First-principles data

- intermetallic HfTiMoPt (F-43m, no. 216): r²SCAN Hf 5d PDOS at EF (states/eV/Hf atom) 0.24, Ti 3d PDOS at EF (states/eV/Ti atom) 0.46, Mo 4d PDOS at EF (states/eV/Mo atom) 0.24, Pt 5d PDOS at EF (states/eV/Pt atom) 0.29
- intermetallic Co₃GaAl₂ (P4/mmm, no. 123): r²SCAN largest spin magnetic moment in an atom-centered sphere 0.70 Bohr magnetons
- C₁₆H₂₀Cu₂MgN₂O₂₂ (P-1, no. 2): r²SCAN+rVV10 electron DOS effective mass 23 m0, effective density of states at the conduction band edge at 300 K 2.8e+21 cm^-3, energy distance to the next-lowest conduction band with the same spin orientation 0.60 eV, mh* 17 m0, density-of-states mass md* for holes 9.1 m0, valence-band effective DOS at 300 K 6.9e+20 cm^-3
- yttrium ruthenium iridium phosphide (YRuIrP₂) (I-4m2, no. 119): r²SCAN number of 3p electrons per phosphorus atom in filled states 3.4, occupied P 3p band centre relative to EF -6.06 eV
- hafnium zirconium arsenide (HfZr₂As₃) (Immm, no. 71): r²SCAN elastic constant C11 213 GPa, elastic constant C12 38.7 GPa, elastic constant C13 131 GPa, elastic constant C22 310 GPa, elastic constant C23 37.3 GPa, elastic constant C33 214 GPa
- BaMg11Ag (C2/m): r²SCAN formation energy -0.07 eV atom⁻¹
- lanthanum titanium iridium silicide (La₂TiIr₄Si₃) (P-4m2, no. 115): r²SCAN Vzz at the La nucleus -6.51 ×10²¹ V/m², asymmetry parameter of the electric field gradient at La 0.93, magnitude of the La quadrupole coupling constant 32.4 MHz, highest-frequency La NQR line 6.31 MHz, Vzz at the Ti nucleus 2.58 ×10²¹ V/m², asymmetry parameter of the electric field gradient at Ti 0.00
- scandium tantalum phosphide (ScTaP₂) (R3m, no. 160): r²SCAN magnitude of the Ta quadrupole coupling constant 1004 MHz, highest-frequency Ta NQR line 215 MHz